compound; symmetry; experiment; theory; remark; calculated band gap [eV]
ErAc2ScO6; P21/c; -; HSE06 hybrid DFT; 4f levels left out; 6.1
trigonal PdZrTe2; P3m1; -; HSE06 hybrid DFT; -; 0.5
rhombohedral AgMoBr6; R-3; -; HSE06 hybrid DFT; In HSE06's run a moment on Mo fell from 1.90 to 1.03 μB. In many like cases that we examined, a state that kept its moment lay lower in HSE06, so this gap may be a higher state's, and far off; 0.2
monoclinic Rb2CeCu3F12; Cm; -; HSE06 hybrid DFT; -; 3.2
monoclinic Na3Zn2SbO6; C2/m; -; HSE06 hybrid DFT; -; 4.0
Al4TiO8; C2/m; -; GW (G0W0 from r2SCAN); -; 5.2
TlBiCu2Cl6; R-3; -; r2SCAN+rVV10; -; 2.2
Ga2Sn2S5; Pna21; Ga2Sn2S5 (orthorhombic): band gap 2.02 eV; HSE06 hybrid DFT; -; 2.3
rhombohedral Zr5Sn2C3; R-3m; -; HSE06 hybrid DFT; -; 0.0
Ti6VSb2; P-62m; -; r2SCAN meta-GGA; -; 0.0
triclinic C24H18Cl2N2PdS2; P-1; -; HSE06 hybrid DFT; -; 2.0
trigonal RbSrInCl6; P-31c; -; HSE06 hybrid DFT; -; 5.3